Simulation summary

Task: estimate the r²SCAN result for Na2LiInBrCl5 (P1) (remark: doubtful).
Answer: hole mass (harmonic mean over directions) 4.361 m_e

Q: What does GGA-PBEsol give for Al2S2IBr (Cm) (remark: doubtful)?
A: The hole mass (harmonic mean over directions) is 0.721 m_e.

Task: estimate the GGA-PBEsol result for trigonal RuLiF$_{6}$ (P312) (remark: doubtful).
Answer: hole mass (harmonic mean over directions) 5.096 m_e

Q: What does TM give for cubic PdYP (F$\bar{4}$3m)?
A: The hole mass (harmonic mean over directions) is 0.157 m_e.

Q: What does HLE17 give for orthorhombic Sn$_{3}$MgO$_{4}$ (Amm2) (remark: doubtful)?
A: The hole mass (harmonic mean over directions) is 1.045 m_e.

Task: estimate the r²SCAN result for rhombohedral Zn$_{3}$Mg$_{2}$STe$_{4}$ (R3m).
Answer: hole mass (harmonic mean over directions) 0.329 m_e

Task: estimate the r²SCAN result for tetragonal ZrNaRb$_{2}$OF$_{5}$ (I4mm) (remark: doubtful).
Answer: hole mass (harmonic mean over directions) 3.915 m_e

Task: estimate the LDA result for monoclinic Hg$_{3}$Zn$_{2}$MgS$_{5}$Se (Cm).
Answer: hole mass (harmonic mean over directions) 0.130 m_e

Q: What does r²SCAN give for orthorhombic SnZn$_{2}$Cs$_{4}$Si (Amm2)?
A: The hole mass (harmonic mean over directions) is 0.733 m_e, the highest zone-centre vibration of the computed cell is 335.6 cm⁻¹ and the energy of mixing from Cs2ZnSi and Cs2ZnSn in the Cmcm structure is -2.898 meV/atom.

Q: What does r²SCAN give for rhombohedral As$_{2}$SSe$_{2}$ (R$\bar{3}$m) (remark: doubtful)?
A: The hole mass (harmonic mean over directions) is 1.069 m_e.

Q: What does AM05 give for tetragonal AlInMgSe$_{4}$ (I$\bar{4}$) (remark: doubtful)?
A: The hole mass (harmonic mean over directions) is 1.437 m_e.

Task: estimate the GGA-PBEsol result for RbAgTe (P63/mmc).
Answer: hole mass (harmonic mean over directions) 0.111 m_e, shear modulus (Hill average) 15.52 GPa, Young's modulus (Hill average) 39.08 GPa, elastic constant C11 73.99 GPa and elastic constant C12 34.02 GPa

Task: estimate the r²SCAN result for triclinic La$_{3}$Cs$_{3}$Te$_{2}$S$_{4}$ (P1) (remark: doubtful).
Answer: hole mass (harmonic mean over directions) 1.538 m_e

Q: What does revTPSS give for monoclinic BiAsTe$_{2}$S (P2/m) (remark: doubtful: the gap is so narrow that the bands may be inverted)?
A: The hole mass (harmonic mean over directions) is 0.262 m_e.

Q: What does r²SCAN+D3(BJ)-ATM give for orthorhombic In$_{2}$YLaO$_{6}$ (Pmn2$_{1}$)?
A: The hole mass (harmonic mean over directions) is 1.111 m_e.

Q: What does r²SCAN give for NaLiCuPS4 (I-4) (remark: doubtful)?
A: The hole mass (harmonic mean over directions) is 1.682 m_e.

Task: estimate the GGA-PBEsol result for Cs2BaCl4 (I4/mmm) (remark: doubtful).
Answer: hole mass (harmonic mean over directions) 2.784 m_e

Q: What does HSE give for monoclinic K$_{4}$SSe (C2/m) (remark: doubtful)?
A: The hole mass (harmonic mean over directions) is 1.034 m_e.

Task: estimate the r²SCAN+D3(BJ) result for orthorhombic ScSbS$_{2}$F$_{2}$ (Pmn2$_{1}$) (remark: doubtful).
Answer: hole mass (harmonic mean over directions) 1.003 m_e

Q: What does LDA give for PbGe2SeTe2 (P3m1) (remark: doubtful)?
A: The hole mass (harmonic mean over directions) is 0.096 m_e.

Q: What does r²SCAN give for Sr2Li2MgO2Se2 (I4/mmm)?
A: The hole mass (harmonic mean over directions) is 0.672 m_e.

Q: What does r²SCAN give for monoclinic TaScO$_{4}$ (P2$_{1}$/c)?
A: The hole mass (harmonic mean over directions) is 2.519 m_e, the shear modulus (Hill average) is 106.4 GPa, the Young's modulus (Hill average) is 273.7 GPa, the Poisson's ratio (Hill average) is 0.286 and the longitudinal speed of sound in a polycrystal is 7.272 km/s.

Q: What does optB88-vdW give for the yttrium lutetium aluminum sulfide Y2LuAlS6 (R3)?
A: The hole mass (harmonic mean over directions) is 0.545 m_e.

Task: estimate the r²SCAN result for hexagonal SrLiAs (P6$_{3}$/mmc).
Answer: hole mass (harmonic mean over directions) 0.285 m_e and median energy of the optical transitions 3.980 eV